formula & case & theory & remark & min. E$_{seg}$, E(most stable segregation site) − E(most stable site in bulk Al) [eV] \\
\hline
Ni segregated at the fcc Al Σ5 (210)[001] symmetric tilt GB & 1.12 at/nm² of solute & r2SCAN & this method missed its lab check & -0.99 \\